Computed values

| crystal | space group | functional | N(E) within ~0.2 eV of E_F [states/eV per atom] | VRH shear modulus G [GPa] | Young's modulus E in the Hill approximation [GPa] | elastic constant C11 [GPa] | elastic constant C12 [GPa] | elastic constant C44 [GPa] |
|---|---|---|---|---|---|---|---|---|
| cubic BiCs₂F₆ | Fm3̄m | PBEsol | 0.543 | 4.16 | 11.16 | 17.64 | 8.86 | 4.01 |